Simulation summary

With r2SCAN meta-GGA, we obtain for hexagonal NaNbSeS (P63mc) (at 600 K) a frequency at 50% cumulative lattice thermal conductivity of 92 cm⁻¹ and a frequency at 90% cumulative lattice thermal conductivity of 145 cm⁻¹.

Calculations on orthorhombic Ag3PdF6 (Fmmm) with r2SCAN meta-GGA (remark: has imaginary modes; without LO-TO splitting) yield a maximum zone-center phonon frequency (no LO-TO splitting) of 607 cm⁻¹.

With r2SCAN meta-GGA, we obtain for tetragonal Na2YbGeO4 (I-42m) (at 300 K) a lattice thermal conductivity along the a axis of 7.0 W m⁻¹ K⁻¹, a LTC along the b-axis of 7.0 W m⁻¹ K⁻¹ and a c-axis phonon thermal conductivity kph of 4.3 W m⁻¹ K⁻¹.

Calculations on Y3NiAl3Ge2 (P-62m) with r2SCAN meta-GGA yield a phonon cutoff frequency of 337 cm⁻¹, a first moment of the normalized phonon density of states of 182 cm⁻¹, a first-moment Debye temperature of 350 K, a maximum phonon gap width Δω_max of 39 cm⁻¹, a zero-point energy correction of 33.9 meV/atom and a gravimetric heat capacity at constant volume (298 K) of 0.379 J/(g K).